α-quartz SiO2(0001) with 9.7 geminal silanols per nm², after 6.3 exchanges per nm² of OH for Cl, one impact of a neutral 25 eV Ar atom, incident along the normal, on a line that passes 1.52 Å from Cl 0.7 Å above the top and 1.33 Å from O 2.2 Å below the top, slab at 0 K, at the moment of the greatest force on the projectile; RPBE on r2SCAN geometries (remark: not checked against measurements; one trajectory, not a mean); potential energy U, with U = 0 for the slab at rest and the projectile infinitely far away: 11.19 eV
fluorinated m-HfO$_{2}$($\bar{1}$11) slab with F coverage of 18.3 nm⁻², one impact of a neutral 25 eV Xe atom, incident along the normal, aimed at a point 0.1 Å from the highest Hf atom, on a line that passes 0.54 Å from F 1.8 Å above the top and 0.10 Å from Hf at the top, slab at 0 K, at the moment of the greatest force on the projectile; PBEsol on r2SCAN geometries (remark: not checked against measurements; one trajectory, not a mean); potential energy U, with U = 0 for the slab at rest and the projectile infinitely far away: 12.16 eV
pristine molybdenum (110) surface, one impact of a neutral 25 eV Ne atom, incident along the normal, aimed at a point 0.1 Å from the highest Mo atom, on a line that passes 0.10 Å from Mo at the top and 1.47 Å from Mo 2.1 Å below the top, slab at 0 K, at the moment of the greatest force on the projectile; r2SCAN meta-GGA (remark: not checked against measurements; one trajectory, not a mean); potential energy U, with U = 0 for the slab at rest and the projectile infinitely far away: 21.02 eV
reconstructed bare β-Si$_{3}$N$_{4}$(0001), one impact of a neutral 50 eV Ar atom, incident along the normal, aimed at a point 0.1 Å from the highest atom, which is N, on a line that passes 0.10 Å from N at the top and 1.47 Å from Si 0.6 Å below the top, slab at 0 K, at the moment of the greatest force on the projectile; r2SCAN+rVV10 on r2SCAN geometries (remark: not checked against measurements; one trajectory, not a mean); potential energy U, with U = 0 for the slab at rest and the projectile infinitely far away: 17.49 eV
F-terminated Si(100)-(2×1) (one F per dimer atom), one impact of a neutral 25 eV Kr atom, incident along the normal, aimed at a point 0.1 Å from the highest Si atom, on a line that passes 0.59 Å from F 1.5 Å above the top and 0.10 Å from Si at the top, slab at 0 K, at the moment of the greatest force on the projectile; r2SCAN+rVV10 on r2SCAN geometries (remark: not checked against measurements; one trajectory, not a mean); potential energy U, with U = 0 for the slab at rest and the projectile infinitely far away: 5.54 eV
initially bare TiN(100), after adding 8.4 Cl per nm², one impact of a neutral 25 eV Ar atom, incident along the normal, aimed at a point 0.1 Å from the highest atom, which is Cl, on a line that passes 0.10 Å from Cl 2.2 Å above the top and 0.10 Å from Ti at the top, slab at 0 K, at the moment of the greatest force on the projectile; r2SCAN meta-GGA (remark: not checked against measurements; one trajectory, not a mean); potential energy U, with U = 0 for the slab at rest and the projectile infinitely far away: 13.63 eV